compound & space group & system & method & remark & result \\
\hline
rhombohedral Mo$_8$Ga$_{41}$ & R$\bar{3}$ & H interstitial (H$_{\mathrm{i}}$) & r²SCAN & - & binding energy of an extra hydrogen atom to the host lattice -0.32 eV; relaxation volume of one H interstitial 2.8 Å³; change in the cell's net magnetic moment due to a single hydrogen interstitial 0.00 μ_B \\
YNi4P2 & P42/mnm & interstitial H & r²SCAN & - & binding energy of an extra hydrogen atom to the host lattice -0.12 eV; relaxation volume of one H interstitial 3.8 Å³; change in the cell's net magnetic moment due to a single hydrogen interstitial 0.00 μ_B \\
rhombohedral Ni$_3$Si$_4$ & R$\bar{3}$m & H interstitial (H$_{\mathrm{i}}$) & r²SCAN & - & binding energy of an extra hydrogen atom to the host lattice -0.66 eV; relaxation volume of one H interstitial 2.2 Å³; change in the cell's net magnetic moment due to a single hydrogen interstitial 0.00 μ_B \\
orthorhombic Nb$_5$Ge & Cmmm & H interstitial (H$_{\mathrm{i}}$) & r²SCAN & in a cell of 12 atoms & binding energy of an extra hydrogen atom to the host lattice 0.45 eV; relaxation volume of one H interstitial 3.0 Å³ \\
tetragonal MnNi$_{15}$Zn$_4$ & P4/mmm & H interstitial (H$_{\mathrm{i}}$) & r²SCAN & - & binding energy of an extra hydrogen atom to the host lattice 0.34 eV; relaxation volume of one H interstitial 1.9 Å³; change in the cell's net magnetic moment due to a single hydrogen interstitial -0.67 μ_B; decrease in total magnetic moment on adding one H atom 0.67 μ_B \\
rhombohedral Ca$_3$Pd$_2$ & R$\bar{3}$ & H interstitial (H$_{\mathrm{i}}$) & r2SCAN+rVV10 & - & binding energy of an extra hydrogen atom to the host lattice 0.73 eV; relaxation volume of one H interstitial -7.7 Å³; change in the cell's net magnetic moment due to a single hydrogen interstitial 0.00 μ_B \\
keatite SiO$_2$ & - & H interstitial (H$_{\mathrm{i}}$) & r²SCAN & - & binding energy of an extra hydrogen atom to the host lattice -2.39 eV; relaxation volume of one H interstitial -3.0 Å³; change in the cell's net magnetic moment due to a single hydrogen interstitial 1 μ_B \\
Y3Ni2Ga9 & Immm & interstitial H & r²SCAN & - & binding energy of an extra hydrogen atom to the host lattice 0.13 eV; relaxation volume of one H interstitial 4.2 Å³; change in the cell's net magnetic moment due to a single hydrogen interstitial 0.00 μ_B \\
cubic BaPt$_2$ & Fd$\bar{3}$m & H interstitial (H$_{\mathrm{i}}$) & r2SCAN+rVV10 & - & binding energy of an extra hydrogen atom to the host lattice -0.29 eV; relaxation volume of one H interstitial 7.1 Å³; change in the cell's net magnetic moment due to a single hydrogen interstitial 0.00 μ_B \\
Pd3Tl2P & Cmcm & interstitial H & r²SCAN & - & binding energy of an extra hydrogen atom to the host lattice -0.55 eV; relaxation volume of one H interstitial 7.5 Å³; change in the cell's net magnetic moment due to a single hydrogen interstitial 0.00 μ_B \\
orthorhombic Cu$_7$Ag & Pmmm & H interstitial (H$_{\mathrm{i}}$) & r²SCAN & - & binding energy of an extra hydrogen atom to the host lattice -0.38 eV; relaxation volume of one H interstitial 2.7 Å³; change in the cell's net magnetic moment due to a single hydrogen interstitial 0.00 μ_B \\
orthorhombic Mg$_2$InSbN$_4$ & Pmn2$_1$ & H interstitial (H$_{\mathrm{i}}$) & r²SCAN & may include the filling of a band & binding energy of an extra hydrogen atom to the host lattice -1.30 eV \\
Ta5Al3C & P63/mcm & interstitial H & r²SCAN & - & binding energy of an extra hydrogen atom to the host lattice -0.18 eV; relaxation volume of one H interstitial 1.8 Å³; change in the cell's net magnetic moment due to a single hydrogen interstitial 0.00 μ_B \\